the reaction cyclo[CH(O)CHCHCHCHCH]* → cyclo[CCH(O)CHCHCHCH]* + H* on Ru(10-11) | harmonic transition-state theory on rev-vdW-DF2 (remark: this method missed its lab check on barriers) | lg(k_fwd/s⁻¹) at 200 °C: 7.3 | lg(k_fwd/s⁻¹) at 300 °C: 8.3 | lg(k_fwd/s⁻¹) at 400 °C: 9.1 | log10 kb (s⁻¹ per site, unit coverages) at 300 °C: 8.0